First-principles data

crystal, space group, case, functional, computed E_gap [eV], expt.
HfZr2MoF12, R-3m, -, DFT-PBE, 0.00, -
L12 Ni₃Si, -, +1.2% biaxial strain in the (111) plane, DFT-r2SCAN, 0.00, "unstrained Ni3Si (Pm-3m): band gap = 0 eV (metallic, no gap)"